First-principles data

At the hybrid DFT (HSE06) level, NbHfCN (space group I-4m2) shows a formation energy of -1.19 eV/atom.
At the DFT (PBEsol) level, Cs4PdPtH4 (space group Cmmm) shows a formation energy of -0.28 eV/atom.
According to hybrid DFT (HSE06), SrLuZn2Si2 (space group P-3m1) (remark: doubtful: it includes the strain energy of another functional's geometry) has a formation energy of -0.50 eV/atom.
At the hybrid DFT (HSE06) level, Y2Cu2In (space group Immm) shows a formation energy of -0.41 eV/atom.
At the PET-MAD-S 1.6 (machine-learned potential) level, Au3Cu (space group Pmm2) shows a formation energy of 0.03 eV/atom. Measurements on Au3Cu (phase not stated) find a formation enthalpy of -16.1 kJ/mol (298 K).
At the DFT (r2SCAN) level, Ca2AuNi2 (space group Immm) shows a formation energy of -0.34 eV/atom.
At the DFT (r2SCAN) level, Cd2PbO4 (space group C2/m) shows a formation energy of -1.11 eV/atom.
At the hybrid DFT (HSE06) level, In3Ga3Sb2AsP3 (space group Cm) shows a formation energy of -0.29 eV/atom.
According to DFT (r2SCAN), HfNbGe2 (space group Imm2) has a formation energy of -0.24 eV/atom.
According to SevenNet-0+D3(BJ) (machine-learned potential), calcium squarate (space group I4_1/amd) has a formation energy of -1.23 eV/atom.
At the DFT (PBEsol) level, fluorite-type strontium dichloride (space group Fm-3m) shows a formation energy of -2.55 eV/atom. In experiments on SrCl2 (Fm-3m), the formation enthalpy is -828.9 kJ/mol (cubic, 298 K).
At the WC level, ordered LaTe0.5S0.5 (space group P6_3/mmc) shows a formation energy of -1.96 eV/atom.
At the optB86b-vdW level, TlPO4 (space group I-4) (remark: doubtful: it includes the strain energy of another functional's geometry) shows a formation energy of -1.64 eV/atom.
According to DFT (r2SCAN), LaHf3 (space group P-6m2) has a formation energy of 0.15 eV/atom.
At the vdW-DF level, TaV2Si6 (space group C222) shows a formation energy of -0.23 eV/atom.
According to DFT-LDA, B5P3AsSb (space group R3m) (remark: doubtful: it includes the strain energy of another functional's geometry) has a formation energy of -0.11 eV/atom.
At the DFT (r2SCAN) level, ZrRh2Pd (space group P4/mmm) shows a formation energy of -0.74 eV/atom.
According to SCAN, HfPtSi (space group F-43m) has a formation energy of -1.28 eV/atom.
At the DFT (PBEsol) level, KInTe2 (space group I-4m2) shows a formation energy of -0.62 eV/atom.
At the DFT (r2SCAN) level, AgBi2PO6 (space group P2/m) shows a formation energy of -0.58 eV/atom.
At the MACE-MPA-0 (machine-learned potential) level, HfTaAg (space group P4/nmm) shows a formation energy of -0.05 eV/atom.
According to DFT-LDA, ordered BeTe0.5Se0.5 (space group Cmmm) has a formation energy of -0.50 eV/atom.
According to r2SCAN+D3(BJ), ScGeTe3 (space group P-31m) has a formation energy of -0.78 eV/atom.
According to hybrid DFT (HSE06), LaPtCu2 (space group R3m) has a formation energy of -0.57 eV/atom.